Calculated properties

Compound & Space group & Method & Result \\
\hline
Nb2VRu & P4/mmm & DFT (r2SCAN) & shortest Nb–Ru bond length 2.73 angstrom; shortest Nb–V bond length 2.73 angstrom \\
WFe$_3$Pd$_{12}$ & P4/mmm & DFT (r2SCAN) & shortest Fe–Pd bond length 2.65 angstrom; Pd–Pd nearest-neighbor distance 2.72 angstrom; shortest W–Pd bond length 2.72 angstrom \\
MgMoRh$_2$ & P4/mmm & DFT (r2SCAN) & shortest Mo–Rh bond length 2.68 angstrom; shortest Mg–Rh bond length 2.72 angstrom \\
CaAu$_2$GaSn & P4/nmm & DFT (r2SCAN) & shortest Au–Ga bond length 2.47 angstrom; shortest Au–Sn bond length 2.84 angstrom; shortest Ca–Au bond length 3.39 angstrom \\
Zr$_3$AlGe$_5$ & Amm2 & DFT (r2SCAN) & Ge–Ge nearest-neighbor distance 2.63 angstrom; shortest Al–Ge bond length 2.69 angstrom; shortest Zr–Ge bond length 2.74 angstrom \\
MgV3O7 & Pnma & r2SCAN+U & shortest V–O bond length 1.62 angstrom; shortest Mg–O bond length 2.05 angstrom \\
La$_2$Rh$_4$In$_3$ & Cmce & DFT (r2SCAN) & shortest Rh–In bond length 2.69 angstrom; shortest La–Rh bond length 2.79 angstrom \\
Zr2Ru5Si2Sb & P4/mbm & DFT (r2SCAN) & shortest Ru–Si bond length 2.37 angstrom; shortest Ru–Sb bond length 2.73 angstrom; shortest Zr–Si bond length 2.77 angstrom \\
RbLiHfO$_3$ & Cmcm & DFT (r2SCAN) & shortest Li–O bond length 1.86 angstrom; shortest Hf–O bond length 2.11 angstrom; shortest Rb–O bond length 2.88 angstrom \\
TlHg$_2$PdF$_8$ & P-1 & DFT (r2SCAN) & shortest Pd–F bond length 1.95 angstrom; shortest Hg–F bond length 2.04 angstrom; shortest Tl–F bond length 2.72 angstrom \\
TlInS & P21/m & r2SCAN+rVV10 & shortest In–S bond length 2.63 angstrom; shortest Tl–S bond length 2.93 angstrom \\
weberite Na$_2$CuGaF$_7$ & - & r2SCAN+U & shortest Cu–F bond length 1.88 angstrom; shortest Ga–F bond length 1.88 angstrom; shortest Na–F bond length 2.13 angstrom \\